rev-vdW-DF2 gives an ordered monolayer of the sulfonic acid C18H38O3S (R-SO3H → RSO3* + ½ H2, R = octadecyl) on bare TiN(100) (4.48 molecules per nm², 2 per cell) (remark: this kind of calculation missed its lab check; such changes were mostly too negative) a work function change upon coating of 0.71 eV.
ωB97X-D3(BJ) gives the gas-phase ligand exchange WF6 + In(CH3)3 → W(CH3)F5 + In(CH3)2F a change in entropy from reactants to products at 298 K and 1 bar of 20.4 J/(mol K) and a vibrational zero-point term in ΔrH of 2.4 kJ mol⁻¹.
ωB97X-D3(BJ) gives gaseous Pd(OH)(dmap)⁻ (doublet, anion of: (1-dimethylamino-2-propoxo)(hydroxo)palladium) a shortest Pd–O bond length (central atom to ligand) of 2.069 angstrom, a longest Pd–O distance from the central atom to a ligand of 2.090 angstrom, an interatomic distance d(Pd-N) of 2.303 angstrom, a θ_min(N–Pd–O) of 82 °, a maximum N–Pd–O valence angle of 94 ° and a bond angle ∠(O–Pd–O) of 175 °.
RPBE//r²SCAN+rVV10 gives the removal of one surface atom as CF2(g) on initially bare diamond(100), with symmetric dimers (2×1), after adsorbing 4.0 HF per nm² (cell area 1.01 nm²) (remark: not checked against measurements; an upper bound; r2SCAN+rVV10's magnetism here may be an artefact) a ΔE_removal at the most favorable site found, with any ligands drawn from the surface of 7.39 eV.
DD-PBE0 on HSE06 geometries predicts that Be on Al's site next to Mg on Al's site in wurtzite AlN [P63mc] (charge -1, spin 1/2, about Cs symmetry, nucleus: Al with 4 N at 1.87 to 1.92 Å, 2.79 Å from the atom with the most spin) has a Voronoi spin population of the atom of -0.005 electrons.
optB88-vdW on rev-vdW-DF2 geometries predicts that an ordered monolayer of the amine C8H19N (R-NH2 → RNH2*, R = octyl) on pristine (110) facet of Ta (remark: not checked against measurements; a small difference, which magnifies errors) has a reaction energy per additional molecule as coverage goes from 3.72 to 4.35 nm⁻² (negative if favourable) of -1.4 eV and a reaction energy per additional molecule as coverage goes from 4.35 to 5.21 nm⁻² (negative if favourable) of -1.6 eV.
r²SCAN with HSE06 band edges predicts that Ag on Ga's site in Ga3AlP4 [P-43m] (an ordered alloy) has a q_min (lowest stable charge state) of -2 e.
rev-vdW-DF2 predicts that the band of the rock of CH3 bonded to Al (the 2nd highest in wavenumber of 3 such; 4 modes per cell) at the reacting site after the step O-SiMe3* + Al2Me6 → O-Al2Me5* + SiMe4 (earlier: SiMe3(NMe2) binds at O-H and loses NMe2 as HNMe2) on hydroxylated alpha-Al₂O₃ (0001) carrying 15.3 × 10¹⁴ bridging OH/cm² (simulation cell of 1.4 nm²) (remark: not checked against measurements; the product may have lower forms) has an out-of-plane IR intensity per cell of 98 km/mol.
r2SCAN meta-GGA gives a Zn atom (bonded to 5 O; 3.93 Å from the defect) at interstitial H (charge +1; as a hydroxyl; nearest metals Zn at 2.2 Å, Zn at 2.3 Å, Zn at 2.5 Å, Zn at 2.7 Å and Zn at 2.7 Å) in a-In-Zn-O (cation ratio In:Zn = 1:3) (remark: such values missed their lab check; a learned potential made the glass) an electric quadrupole interaction constant C_Q(⁶⁷Zn) of -7.5 MHz and an asymmetry parameter η of the electric field gradient tensor of 0.80.
rev-vdW-DF2//r²SCAN+rVV10 predicts that the surface formed by adsorbing HBr on bare GaAs(110) at an areal density of 2.2 nm⁻² (cell area 1.35 nm²) (remark: r2SCAN+rVV10 missed its lab check on level shifts) has a vacuum level shift relative to the unmodified surface, referenced to the electrostatic potential deep in the slab of 0.62 eV.
HSE06 hybrid DFT predicts that a Ti dopant on a La site in A-type lanthanum oxide (charge +2, spin 1/2, about Cs symmetry, nucleus: Ti with 4 O at 1.82 to 1.84 Å, part of the defect, 3.32 Å from the atom with the most spin) has a Voronoi spin population of the atom of -0.008 electrons and a d-projected spin magnetization within the atom's PAW sphere of -0.006 electrons.
LAK on r²SCAN geometries gives an O atom (bonded to 4 In; 3.28 Å from the defect) at an O vacancy with one H 2.3 Å away (charge -1; as H on metal; the missing O was bonded to 1 In, 2 Ga and 1 Zn; the metals nearest to the vacant site are Ga at 1.6 Å, In at 1.7 Å, Ga at 2.5 Å, Zn at 2.6 Å and In at 3.7 Å) in amorphous 1:2:1 indium-gallium-zinc oxide (remark: such values missed their lab check; a learned potential made the glass; metals trap two of the electrons, and in HSE06 such forms are almost never as stable as charge +1) an electric quadrupole coupling constant C_Q of the O-17 nucleus of -1.62 MHz.
rev-vdW-DF2 gives an ordered monolayer of the phosphonic acid C10H6F17O3P (R-PO(OH)2 → RPO3H* + H*, R = 1H,1H,2H,2H-perfluorodecyl, H* on a surface anion) on bare (010) facet of the β polymorph of Ga₂O₃ (remark: not checked against measurements; the uncoated surface has a lower, rebuilt form; a small difference, which magnifies errors; at one density or more, protons moved, so the layer isn't quite the equation's product; at one density or more, includes a rearrangement of the surface) a reaction energy per additional molecule as coverage goes from 1.46 to 2.91 nm⁻² (negative if favourable) of -3.9 eV.
r2SCAN meta-GGA gives the nearest metal to an H on metal at an O vacancy holding two H (charge 0) in amorphous 2:1:1 indium-gallium-zinc oxide (remark: such values missed their lab check; a learned potential made the glass) an absolute ⁶⁷Zn C_Q (mean of 4 sites where that metal is Zn) of 22.6 MHz, a smallest magnitude of C_Q = e²qQ/h for ⁶⁷Zn among 4 sites where the species is Zn of 18.1 MHz, a largest absolute ⁶⁷Zn quadrupole coupling constant C_Q among 4 sites occupied by Zn of 31.7 MHz and a 1σ variation over 4 Zn sites in the unsigned ⁶⁷Zn NMR quadrupolar coupling C_Q of 6.2 MHz.
r²SCAN+rVV10 predicts that an S vacancy decorated with 2 H atoms in the interfacial region of amorphous HfO₂ on monolayer WS₂ (distance to interface 1 = 1.5 Å, in 1L-WS₂) (remark: one site in one model; not checked against measurements) has an EB (positive = exothermic binding) from 2 atomic H, same charge -1 on both sides of the reaction of 5.09 eV, an EB (positive = exothermic binding) from 2 atomic H, same charge -2 on both sides of the reaction of 4.98 eV and a binding energy (positive if bound) relative to 2 free H atoms (Fermi level at the CBM of monolayer WS2) of 5.09 eV.
r²SCAN+rVV10 predicts that the reaction Si-O + HCl → Si-Cl + H-O of one molecule with one Si-O bond in B-doped silica glass with B/Si = 4/15 (simulated as Si₃₀B₈O₇₂) (in the cleavage product of an individual 1.62 Å Si–O bond chosen for a low-lying transition state, target Si bearing 4 O, departing O shared by 2 Si, bridging angle 127°) (remark: the glass is a bond-switching model) has a Bader effective charge of the Si being attacked of 3.19 e, a net Bader charge on the departing O of -1.47 e, an AIM charge on the chlorine atom from the reactant molecule of -0.75 e and a partial charge (Bader) on the transferred H of 0.67 e.
PW6B95-D3(BJ)//ωB97X-D3(BJ) gives the product-side complex along the gas-phase abstraction path from HfF₄ + SiCl₃ to HfF₃ + SiCl₃F (total electron spin 1/2) (remark: not checked against measurements; strong spin-orbit coupling is left out) a relative enthalpy at 298 K (vs. separated reactants) of -34.4 kJ mol⁻¹.
LAK on r²SCAN geometries predicts that an O atom (bonded to 3 In and 1 Zn; 2.65 Å from the defect) at an O vacancy (charge +2; the missing O was bonded to 3 In and 1 Zn; nearest metals In at 2.2 Å, In at 2.3 Å, Zn at 2.7 Å, In at 2.7 Å and In at 3.4 Å) in a-In-Zn-O (cation ratio In:Zn = 5:1) (remark: such values missed their lab check; a learned potential made the glass) has an electric quadrupole coupling constant C_Q of the O-17 nucleus of 1.93 MHz.
rev-vdW-DF2 predicts that an ordered monolayer of the thiol C7H8S (R-SH → RS* + ½ H2, R = benzyl) on pristine (110) facet of Mo (packing density 3.58 molecules/nm², 1 per supercell) has an average number of bonds formed with the substrate of 4 per molecule and an average S–Mo bond length (molecule–surface) of 2.56 angstrom.
rev-vdW-DF2 gives Zr(CH3C(CH2)CH3)I3 adsorbed on Al-terminated D023-ZrAl3(110) a q_Bader(ads) of -1.91 e, a ΔΦ_ads at an area of 1.47 nm² per adsorbate of 0.02 eV and an upper end of the adsorbate's harmonic vibrational spectrum of 2982 cm^-1.
DD-RSH-CAM predicts that a Cu dopant on a Ge site in ordered GeSe₀.₂₅S₀.₇₅ [P-1, No. 2] (ordered alloy, Wyckoff 2i, site coordination 2 S + 1 Se, d_avg = 2.48 Å) (remark: less sure for a partly filled d or f shell; this method missed its lab check) has a (0/−) level relative to the valence band maximum of 0.32 eV and a (0/−) level's depth below the conduction band minimum of 1.26 eV.
PBEsol on rescaled r²SCAN geometries gives a freestanding NW (wire axis ∥ [110], D = 1.02 nm) of tantalum nitride [Fm-3m, No. 225] (periodic Ta₁₂N₁₂ cell of 24 atoms, current parallel to the wire, at 300 K) (remark: not checked against measurements) a ballistic Landauer conductance of 4.70 G₀, a ballistic electrical conductance divided by cross-section area of 0.448 ×10¹⁵ S/m², a Sharvin conductance per unit area relative to the bulk value of 0.269, a conductivity ratio σ/σ_bulk assuming equal, constant relaxation times of 0.149 and a relative contribution of the majority spin channel to the total ballistic conductance of 59 %.
harmonic transition-state theory on RPBE//rev-vdW-DF2 predicts that the reaction AlH(CH3)2* → Al(CH3)2* + H* on Al-terminated γ-TiAl(110) precovered with 8.8 Cl per nm² (A = 1.37 nm²) (remark: the surface itself rearranges; the layer rearranges into a lower form than its reference; it may split as it lands; the layer has a lower arrangement that the search missed; counts from the reactant's rearranged layer; the top may be too high, as its layer is in a higher form than the reactant's; the search may have missed a lower arrangement of the layer; may include a further rebuilding of the surface; the layer is metastable) has a log10 of the rate constant of the forward reaction in s⁻¹ at 200 °C of 6.8, a log10 of the rate constant of the forward reaction in s⁻¹ at 300 °C of 7.8 and a log10 of the rate constant of the forward reaction in s⁻¹ at 400 °C of 8.6.
HSE06 hybrid DFT predicts that a Si vacancy near the Si/Si₀.₇₅Ge₀.₂₅(001) interface, with the Si pseudomorphic (2.0 Å into the Si from interface 1, at a site bonded to 4 Si, Fermi level at the VBM of Si0.75Ge0.25, against Si) (remark: one site in one model; not checked against measurements) has a defect formation energy in charge state -2 of 5.43 eV.
r²SCAN+rVV10//rev-vdW-DF2 predicts that chlorine transfer to the surface (SiH₃Cl* → SiH₃* + Cl*) on tetragonal WSi₂(112) with Si termination and an initial Cl adatom density of 8.0 nm⁻² (A = 1.24 nm²) (remark: the same calculation in rev-vdW-DF2 missed its lab check on clean surfaces' barriers; the surface itself rearranges; the layer has a lower arrangement that the search missed; may include a further rebuilding of the surface) has an intrinsic activation energy of the surface step, from the adsorbed reactant of 2.27 eV.
RPBE on r²SCAN geometries gives an Ir dopant on a B site in niobium diboride [P6/mmm, No. 191] (remark: not checked against measurements) a heat of solution of iridium (references: bulk Ir and bulk B) of 2.15 eV.
HISS gives near-interface V_O, SiO₂ on Si-strained Si₀.₇₅Ge₀.₂₅(001) (0.1 Å into the amorphous SiO2 from interface 1, total charge +1, reaction: Si-H-Si → Si-Si + H on a nearby anion) (remark: one path at one site in one model; more than one step, with one saddle converged; not checked against measurements) an activation energy of the forward reaction of 2.07 eV and a reverse reaction barrier of 1.26 eV.
optB88-vdW//rev-vdW-DF2 predicts that HCOO adsorbed on Rh(211) precovered with 5.6 Cl per nm² (1.07 nm² cell) (remark: the same calculation in rev-vdW-DF2 missed its lab check on clean surfaces) has a ΔE_form with H₂O, CH₄ and H₂ gases as the energy reference of 1.50 eV and a ΔΔE_ads vs. clean surface (positive = weaker binding) of 0.94 eV.
harmonic transition-state theory on rev-vdW-DF2 predicts that the reaction Ru(dmpd)2* + O* → Ru(dmpd)* + CH3C(CH2)CHC(CH3)CH2O* on Ru(10-11) (dmpd: 2,4-dimethylpentadienyl) (remark: this method missed its lab check on barriers; the path may rise further; a lower path, on which other bonds change too, may exist; only an estimate, as no saddle converged) has a log10 of the site-normalized forward rate constant in s⁻¹ at unit coverages, 200 °C of 6.6, a log10 of the site-normalized forward rate constant in s⁻¹ at unit coverages, 300 °C of 7.6, a log10 of the site-normalized forward rate constant in s⁻¹ at unit coverages, 400 °C of 8.4 and a log10 of the backward rate constant in site⁻¹ s⁻¹ at 300 °C and unit coverages of -15.6.
HSE06 on r²SCAN+rVV10 geometries gives lithium- and hafnium-codoped wurtzite AlN, with 12.5% and 25% of cation sites occupied, respectively (relaxed lattice parameters and positions (zero stress), one Al₃₀Hf₁₂Li₆N₄₈ SQS, no configurational averaging) (remark: this method missed its lab check) a computed energy gap (counting any defect levels) of 2.75 eV.
HISS predicts that a Br dopant on an O site in c-indium oxide (total spin moment of 1 μB in the +2 charge state and 0 μB in the +1 charge state) (remark: such barriers missed their lab check, and real ones can be far lower) has a height of the crossing point above the initial-state minimum in the configuration coordinate diagram, electron capture at q = +2 of 0.32 eV and a Marcus electron-capture barrier, q = +2 of 0.40 eV.
r²SCAN ΔSCF on HSE06 geometries predicts that an O atom (bonded to 1 Si at 1.63 Å, 1 Hf at 2.07 Å and 1 Zr at 2.29 Å; 2.3 Å from the defect's centre; 0.3 Å into the amorphous SiO2 from the SiO2/Hf0.5Zr0.5O2 interface nearest the channel's lower face) at an O vacancy (charge 0; 0.1 Å into the amorphous SiO2 from the SiO2/Hf0.5Zr0.5O2 interface nearest the channel's lower face) in a stack of Hf0.5Zr0.5O2/SiO2 on Si(001) (remark: atoms' shifts narrowly missed their lab check; one small model of the interface) has a ΔBE (O 1s, same atom, with defect minus without) of 0.10 eV.